Simulation summary

Task: estimate the RPBE result for 3-atom Co nucleus on Co(0001) (homoepitaxy) (lowest-energy geometry found, no chemical reaction with the support) (remark: the same calculation in r2SCAN+rVV10 missed its lab check).
Answer: energy released per atom when isolated adatoms aggregate into the cluster (positive if exothermic) 0.24 eV, ΔE for detaching one adatom to infinite separation on the surface 0.55 eV, formation energy per atom with respect to bulk metal 0.76 eV and Eb = (E_slab + n E_atom − E_cluster/slab)/n 3.59 eV

Q: What does rev-vdW-DF2 give for the reaction H2O* + O* → 2 OH* on Si-terminated tetragonal WSi2(112) (remark: the surface itself rearranges)?
A: The d(O–H) at the transition state for the bond being cleaved is 1.15 Å, the H-O bond length in the transition state (forming bond) is 1.32 Å, the rigid-slab imaginary frequency at the first-order saddle point, given as a positive number is 376 1/cm and the Q_ads^TS (Bader, net) is -1.67 e.

Q: What does CCSD(T)//ωB97X-D3(BJ) give for the gas-phase reaction between ZrCl4 and SiH2 yielding the insertion product Zr(SiH2Cl)Cl3 (remark: the same calculation in ωB97M-V missed its lab check on transition metals' reaction enthalpies; the bond is only partly broken in the product)?
A: The heat of reaction ΔH at 298 K is -124.7 kJ/mol.

Task: estimate the harmonic transition-state theory on r2SCAN+rVV10//rev-vdW-DF2 result for the reaction Ru(CH3C(O)CC(CH3)O)(acac)2* → Ru(acac)2* + CH3C(O)CC(CH3)O* on Al-terminated RuAl(100) (acac: acetylacetonate) (remark: the same calculation in rev-vdW-DF2 missed its lab check on barriers).
Answer: log₁₀(k_−1/s⁻¹), reverse step, per site with θ = 1 for each reacting adsorbate, T = 300 °C -10.0

Task: estimate the HSE06 on r2SCAN+rVV10 geometries result for anatase TiO2 ((001) film clamped to the lattice of SrVO3, space group I41/amd) (remark: not checked against measurements).
Answer: computed bandgap energy 3.57 eV

Task: estimate the r2SCAN+rVV10 result for the band of the symmetric Si-Cl stretch of Cl bonded to Si (mixed with the motion of the slab's own bonds; skeletal bend at Si bonded to three Cl and O; one mode per cell) at the reacting site after the step O-H* + SiCl4 → O-SiCl3* + HCl on amorphous SiO2 with 4.1 OH/nm² (cell covering 1.5 square nanometres) (remark: such values missed their lab check in r2SCAN+rVV10; one small patch, and a learned potential made the glass; the product may have lower forms; less sure, as it couples to atoms that were held).
Answer: harmonic normal-mode frequency 453 1/cm and harmonic vibrational frequency upon H-to-D isotopic substitution 453 1/cm

Task: estimate the harmonic transition-state theory on RPBE//rev-vdW-DF2 result for CH2CHCCH(a) → CHCHCCH(a) + H(a) on the Cu(111) facet.
Answer: log10 of the forward rate coefficient in s⁻¹ at 200 °C -2.5, log10 of the forward rate coefficient in s⁻¹ at 300 °C 0.1, log10 of the forward rate coefficient in s⁻¹ at 400 °C 2.0, log₁₀(k_−1/s⁻¹), reverse step, per site with θ = 1 for each reacting adsorbate, T = 300 °C 7.3 and log10 of the fraction of gas-phase collisions with the surface that lead to reaction at 300 °C -14.2

Task: estimate the r2SCAN+rVV10 result for the reaction Si-CH3 + HF → Si-F + CH4 of one molecule with one Si-CH3 bond in OSG network (SiCOH) of composition Si30C10O55H30 with a third as many CH3 groups as silicon atoms (one representative site, d(Si–C) = 1.83 Å, attacked Si bound to 3 O + 1 C, leaving C to 3 H + 1 Si, ∠Si–C–X = 110°, 111°, 112°) (remark: the glass is a bond-switching model).
Answer: ZPE correction to the energy of the reactant complex (relative to the isolated molecule and pristine glass) 0.07 eV, ZPE correction to the TS energy (relative to the gas-phase molecule and the empty glass) -0.02 eV and vibrational zero-point term in the reaction energy (starting from the free molecule and the gas-free glass, ending with the by-product as free gas) 0.04 eV

Q: What does ωB97M(2)//PBE0-D3(BJ) give for the gas-phase reaction BiEt3 → BiHEt2 + C2H4 (remark: not checked against measurements)?
A: The heat of reaction at 298 K (ΔH, negative if exothermic) is 108.1 kJ/mol.

Task: estimate the DFT-r2SCAN result for the boron-vacancy pair (B_C–V_C) in 4H-SiC (P6_3mc) (4H polytype, -1 charge state, C site with 4 Si neighbors at 1.89 Å) (remark: such values missed their lab check).
Answer: C 1s initial-state CLS (binding-energy scale, perfect-crystal reference) of one atom at a distance of 2.7 Å from the defect centre -0.51 eV, initial-state C 1s core-level binding energy shift relative to the pristine crystal, averaged over 2 atoms at 2.8 Å from the defect center (lower value of 2 inequivalent site types at that distance) -0.59 eV, initial-state C 1s core-level binding energy shift relative to the pristine crystal for an atom 2.8 Å from the defect center (higher value of 2 inequivalent site types at that distance) -0.54 eV, initial-state C 1s BE shift vs. the perfect crystal (avg. of 2 atoms, 3.3 Å from defect center) 0.12 eV, C 1s initial-state CLS (binding-energy scale, perfect-crystal reference) of one atom at a distance of 3.5 Å from the defect centre -0.47 eV and C 1s initial-state CLS (binding-energy scale, perfect-crystal reference) of one atom at a distance of 4.4 Å from the defect centre 0.08 eV

Task: estimate the optB88-vdW//rev-vdW-DF2 result for CH3N(CH2)CH3 adsorbed on NiAl(110) exposing both Al and Ni atoms (remark: the same calculation in rev-vdW-DF2 missed its lab check).
Answer: energy of formation from CH4(g), NH3(g) and H2(g) 2.35 eV

Task: estimate the r2SCAN+rVV10 result for H2 adsorbed on a full inhibitor layer of acetic acid (bound by AcOH → C2H3O2* + ½ H2; 7.6 per nm²) on bare Ru(0001) (1.57 nm² cell) (remark: this method missed its lab check on layers' densities and losses; includes a rearrangement of the surface).
Answer: adsorption energy for molecular (undissociated) adsorption, negative if favourable -0.17 eV

Q: What does r2SCAN+rVV10 give for a 6-atom Ta cluster on bare TaC(100) (lowest form found, unreacted with the surface) (remark: this method missed its lab check; a larger cell may hold a lower, longer shape; rests on an intact structure that is metastable against reacting with the surface; the program warned about an electronic state)?
A: The energy cost of dividing into two surface-bound clusters with 3 and 3 atoms is 4.08 eV.

Q: What does rev-vdW-DF2//r2SCAN+rVV10 give for SiH4 adsorbed on Si(111), with one CH3 on each top Si atom (coverage 0.87 per nm², intact) (remark: not checked against measurements)?
A: The ΔE_ads (negative means binding) is -0.14 eV.

Task: estimate the r2SCAN on r2SCAN+rVV10 geometries result for a surface Ti atom (bonded to H and 8 Si, and to Si of the adsorbate; 0.1 Å below the adsorbate-free surface's top heavy atom; one of 2 alike) beside reacted Si2H6 (split into 2 × SiH3 (on Si and Ti)) on bare C54-TiSi2(001) (coverage 0.64 per nm²) (remark: the thin slab distorts; the surface is metastable, as it has a lower form; other products may be lower).
Answer: net Bader charge of the titanium atom in the ground state 1.22 e, Bader charge of Ti with the core hole (hole charge included) 0.81 e and range of initial-state Ti 2p3/2 core-level shifts among like atoms (max − min) 0.32 eV

Task: estimate the r2SCAN+rVV10 result for monoclinic (P21/c) ZrO2 with La on 6.25% of the cation sites, Ce on 3.12% of the cation sites and compensating vacancies on 1.56% of the O sites (stress-free, one quasi-random Zr29La2CeO63 cell) (remark: not checked against measurements).
Answer: energy above the polar orthorhombic phase (Pca2_1) -7.6 meV per formula unit